Within r2SCAN, trigonal Be13Ba [P-3, #147] is found to have a theoretical density of 2.70 g cm⁻³, a decomposition energy (negative if stable) of 43 meV atom⁻¹, a crystal binding energy relative to isolated atoms of 3.63 eV atom⁻¹ and a DOS at the Fermi level of 0.20 per eV per atom.

L12 Fe3Ga [Pm-3m] was studied in r2SCAN, where its theoretical density equals 8.16 g cm⁻³, its decomposition energy (negative if stable) equals -26 meV atom⁻¹, its crystal binding energy relative to isolated atoms equals 4.33 eV atom⁻¹ and its DOS at the Fermi level equals 0.39 per eV per atom.

NdHTe [P4/nmm] was studied in r²SCAN+rVV10, where its atomic volume equals 21.2 Å^3/atom.

Within r2SCAN, rhombohedral Ti3NaC2O2 [R-3m, #166] is found to have a net magnetic moment μ of 0.00 μB/atom.

triclinic Zr7GdO15F [P1, #1] was studied in HSE06, where its calculated bandgap equals 5.33 eV.

Within r²SCAN+rVV10, KNaAg4V2O8 [P-1] is found to have a ΔEf of -1.63 eV atom⁻¹.

cubic Fe3CoN4 [P-43m, #215] was studied in r2SCAN, where its shear elastic modulus equals 55 GPa and its elastic modulus equals 148 GPa.

Zn4Ga3Al5O16 [P1] was studied in HSE06, where its net magnetic moment μ equals 0.00 μB/atom.

Within HSE06, HgZn2Be2S5 [P2/c] is found to have a calculated bandgap of 3.00 eV.

Within r2SCAN, the (1 1 3) facet of tetragonal Hg3AgPd4 [P4/mmm, #123] is found to have a γ_surf of 1.08 J m-2.

Within r2SCAN, orthorhombic InSi2N3 [Cmc21, #36] is found to have a net magnetic moment μ of 0.00 μB/atom.

trigonal Ta4Ni5O15 [P-3, #147] was studied in HSE06, where its atomic volume equals 10.6 Å^3/atom.

monoclinic VCuCaO4F [C2/c, #15] was studied in r2SCAN, where its max. atomic moment equals 0.71 μB, its saturation magnetisation μ_0M_s equals 0.00 T and its energy of the lowest non-ferromagnetic order relative to the ferromagnetic state equals -20 meV per magnetic atom.

Within r2SCAN, BaSc6Zr3C6 [C2/m] is found to have a theoretical density of 3.49 g cm⁻³, a decomposition energy (negative if stable) of 90 meV atom⁻¹, a crystal binding energy relative to isolated atoms of 6.17 eV atom⁻¹ and a DOS at the Fermi level of 0.36 per eV per atom.

Within r2SCAN, Sr5NiPd2Zn2 [Cmcm] is found to have a theoretical density of 4.87 g cm⁻³, a crystal binding energy relative to isolated atoms of 2.83 eV atom⁻¹ and a DOS at the Fermi level of 0.51 per eV per atom.

Within r²SCAN+rVV10, orthorhombic ordered GeSe0.5S0.5 [Pmn21, #31] is found to have a shear elastic modulus of 22 GPa and an elastic modulus of 53 GPa.

rhombohedral ScBiTe3 [R3m, #160] was studied in HSE06, where its calculated minimum vertical gap between the valence and conduction bands equals 1.45 eV and its calculated band gap including spin-orbit coupling equals 0.00 eV.

Within r2SCAN, orthorhombic cobalt ditelluride [Pnnm, #58] is found to have a bulk modulus B0 of 75 GPa.

Within r2SCAN, Sc2BO2 [R-3m] is found to have a bulk modulus B0 of 158 GPa.

monoclinic BeSrGeO4 [Cc, #9] was studied in r2SCAN, where its atomic volume equals 12.7 Å^3/atom.

cubic sodium tungstate [Fd-3m, #227] was studied in r2SCAN, where its shear elastic modulus equals 34 GPa and its elastic modulus equals 86 GPa.

AuGe6P6 [C2/m] was studied in r2SCAN, where its ΔEf equals 0.02 eV atom⁻¹.

Within a fit to the RPA's screening (on r²SCAN's bands), hexagonal AgSr3AsTe2 [P63/mmc, #194] is found to have an inverse screening length μ of 1.18 Å⁻¹.

LiTi2N3 [Immm] was studied in PBEsol, where its theoretical density equals 4.39 g cm⁻³ and its decomposition energy (negative if stable) equals -1 meV atom⁻¹.

In experiments on Ni (fcc, Fm-3m), the density is 8.9 g/cm³ (298 K) and the cohesive energy is 102.8 kcal/mol (heat of sublimation). cubic nickel [Pm-3n, #223] was studied in r2SCAN, where its theoretical density equals 9.07 g cm⁻³, its decomposition energy (negative if stable) equals 173 meV atom⁻¹, its crystal binding energy relative to isolated atoms equals 4.48 eV atom⁻¹ and its DOS at the Fermi level equals 2.20 per eV per atom.

Within r²SCAN+U, triclinic Cu31LaCa15SrO64 [P1, #1] is found to have an atomic volume of 11.2 Å^3/atom.

triclinic Sn3Li2O7 [P-1, #2] was studied in r²SCAN+rVV10, where its bulk modulus B0 equals 79 GPa.

CdZn4Te5 [P3m1] was studied in r²SCAN+rVV10, where its atomic volume equals 29.4 Å^3/atom.

monoclinic VCaSi2O6 [C2/c, #15] was studied in r²SCAN+U, where its ΔEf equals -3.07 eV atom⁻¹.

rhombohedral Nb7C6 [R-3m, #166] was studied in r2SCAN, where its net magnetic moment μ equals 0.00 μB/atom.

Within r2SCAN, tetragonal Sr4NaSiS4 [P-421m, #113] is found to have a ΔEf of -1.96 eV atom⁻¹.

tetragonal Y4CaN4 [I4/m, #87] was studied in r2SCAN, where its theoretical density equals 4.96 g cm⁻³, its decomposition energy (negative if stable) equals 100 meV atom⁻¹, its crystal binding energy relative to isolated atoms equals 5.83 eV atom⁻¹ and its DOS at the Fermi level equals 0.22 per eV per atom.